DFT results

r²SCAN run on rhombohedral Ta5Nb2Co6 (R-3m) finished: E_f = -0.14 eV atom⁻¹
r²SCAN run on cubic Fe2CoSn (F-43m) finished: E_f = 0.07 eV atom⁻¹
r²SCAN run on rhombohedral Sc4CoCu2Ga (R-3m) finished: E_f = -0.38 eV atom⁻¹
r²SCAN+rVV10 run on SiP (C2/m) finished: E_f = -0.17 eV atom⁻¹ [lab value: SiP (Cmc21): formation enthalpy -61.9 kJ/mol (298 K)]
r²SCAN run on Ca2Ni7ZnAs3 (I-4m2) finished: E_f = -0.52 eV atom⁻¹
r²SCAN run on orthorhombic AcCuTh2N4 (Cmcm) finished: E_f = -1.42 eV atom⁻¹
r²SCAN run on V3Zn4 (P21/m) finished: E_f = -0.04 eV atom⁻¹
r²SCAN run on orthorhombic Na2LiAgSe2 (Ibam) finished: E_f = -1.05 eV atom⁻¹
r²SCAN+rVV10 run on trigonal Cs3Ag2NpBr9 (P-3m1) finished: E_f = -1.53 eV atom⁻¹
r²SCAN run on monoclinic La4Ir2S (C2/m) finished: E_f = -1.13 eV atom⁻¹
r²SCAN run on monoclinic La6Zn2N (P2_1/c) finished: E_f = -0.47 eV atom⁻¹
r²SCAN+rVV10 run on monoclinic C16H14N3O4Re (P2_1) finished: E_f = -0.20 eV atom⁻¹